{"formula": "ordered Ba0.75Sr0.25Ag", "sg": "#6", "xc": "r²SCAN", "nearest neighbours (Ag–Ag) [Å]": 2.92, "nearest neighbours (Sr–Ag) [Å]": 3.36, "nearest neighbours (Ba–Ag) [Å]": 3.43}
{"formula": "La6Pd2N", "sg": "P21/c", "xc": "r²SCAN", "nearest neighbours (La–N) [Å]": 2.54, "nearest neighbours (La–Pd) [Å]": 2.94}
{"formula": "Er3CrS6", "sg": "#58", "xc": "r²SCAN", "nearest neighbours (Cr–S) [Å]": 2.34, "nearest neighbours (Er–S) [Å]": 2.68}
{"formula": "Cs3Bi2P3S12", "sg": "#14", "xc": "r2SCAN+rVV10", "nearest neighbours (P–S) [Å]": 1.98, "nearest neighbours (Bi–S) [Å]": 2.68, "nearest neighbours (Cs–S) [Å]": 3.42}
{"formula": "CaMgAg2", "sg": "P4/mmm", "xc": "r²SCAN", "nearest neighbours (Mg–Ag) [Å]": 2.89, "nearest neighbours (Ca–Ag) [Å]": 3.19}
{"formula": "Pt2GaSe3", "sg": "P-3m1", "xc": "r2SCAN+rVV10", "nearest neighbours (Pt–Se) [Å]": 2.47, "nearest neighbours (Pt–Ga) [Å]": 2.65}
{"formula": "K2NaCeCl6", "sg": "#14", "xc": "r2SCAN+U", "nearest neighbours (Ce–Cl) [Å]": 2.76, "nearest neighbours (Na–Cl) [Å]": 2.79, "nearest neighbours (K–Cl) [Å]": 3.14}
{"formula": "Na2Cu3Ge4O12", "sg": "#2", "xc": "r2SCAN+U", "nearest neighbours (Ge–O) [Å]": 1.72, "nearest neighbours (Cu–O) [Å]": 1.93, "nearest neighbours (Na–O) [Å]": 2.28}
{"formula": "Ba2Cu2F7", "sg": "#2", "xc": "r²SCAN", "nearest neighbours (Cu–F) [Å]": 1.94, "nearest neighbours (Ba–F) [Å]": 2.52}
{"formula": "Pd2Au8In", "sg": "C2/m", "xc": "r²SCAN", "nearest neighbours (Pd–Au) [Å]": 2.82, "nearest neighbours (Au–Au) [Å]": 2.86, "nearest neighbours (Au–In) [Å]": 2.90}
{"formula": "Ti2Cu4GaAl", "sg": "P4/mmm", "xc": "r²SCAN", "nearest neighbours (Cu–Al) [Å]": 2.58, "nearest neighbours (Ti–Cu) [Å]": 2.58, "nearest neighbours (Cu–Ga) [Å]": 2.59}
{"formula": "ordered Mg0.5Zn1.5Pd", "sg": "#15", "xc": "r²SCAN", "nearest neighbours (Zn–Zn) [Å]": 2.52, "nearest neighbours (Pd–Zn) [Å]": 2.62, "nearest neighbours (Mg–Zn) [Å]": 2.65}
{"formula": "C32H24Cl2Cu2N4O6", "sg": "#2", "xc": "r2SCAN+rVV10", "nearest neighbours (H–Cl) [Å]": 2.05}
{"formula": "Rb2ZnO2", "sg": "#14", "xc": "r²SCAN", "nearest neighbours (Zn–O) [Å]": 1.83, "nearest neighbours (Rb–O) [Å]": 2.73}
{"formula": "PrNi2In", "sg": "#51", "xc": "r²SCAN", "nearest neighbours (Ni–Ni) [Å]": 2.52, "nearest neighbours (Ni–In) [Å]": 2.63, "nearest neighbours (Pr–Ni) [Å]": 2.72}
{"formula": "Ba2HgO2At2", "sg": "C2/m", "xc": "r2SCAN+rVV10", "nearest neighbours (Hg–O) [Å]": 2.02, "nearest neighbours (Ba–O) [Å]": 2.61, "nearest neighbours (Hg–At) [Å]": 3.57}
{"formula": "Zr4NbTe4", "sg": "I4/m", "xc": "r²SCAN", "nearest neighbours (Zr–Te) [Å]": 2.92, "nearest neighbours (Nb–Te) [Å]": 3.06}
{"formula": "BaCo10As6", "sg": "#62", "xc": "r²SCAN", "nearest neighbours (Co–As) [Å]": 2.23, "nearest neighbours (Ba–As) [Å]": 3.25}
{"formula": "ZnCrIrO6", "sg": "#102", "xc": "r²SCAN", "nearest neighbours (Cr–O) [Å]": 1.87, "nearest neighbours (Ir–O) [Å]": 1.90, "nearest neighbours (Zn–O) [Å]": 2.01}
{"formula": "K2NaPu3O12", "sg": "#166", "xc": "r²SCAN", "nearest neighbours (Pu–O) [Å]": 1.79, "nearest neighbours (K–O) [Å]": 2.71, "nearest neighbours (Na–O) [Å]": 2.84}
{"formula": "FeNi12Pt3", "sg": "#123", "xc": "r²SCAN", "nearest neighbours (Fe–Ni) [Å]": 2.47, "nearest neighbours (Ni–Ni) [Å]": 2.47, "nearest neighbours (Ni–Pt) [Å]": 2.55}
{"formula": "C24H30Ho2O18P6", "sg": "#2", "xc": "r2SCAN+rVV10", "nearest neighbours (H–O) [Å]": 0.99, "nearest neighbours (H–C) [Å]": 1.08, "nearest neighbours (C–C) [Å]": 1.39, "nearest neighbours (P–O) [Å]": 1.51, "nearest neighbours (Ho–O) [Å]": 2.17}
{"formula": "Sc12Ni5Ga", "sg": "#71", "xc": "r²SCAN", "nearest neighbours (Ni–Ni) [Å]": 2.33, "nearest neighbours (Sc–Ni) [Å]": 2.49, "nearest neighbours (Sc–Ga) [Å]": 3.02}
{"formula": "LaOsGe3", "sg": "I4mm", "xc": "r²SCAN", "nearest neighbours (Os–Ge) [Å]": 2.37, "nearest neighbours (La–Ge) [Å]": 3.23}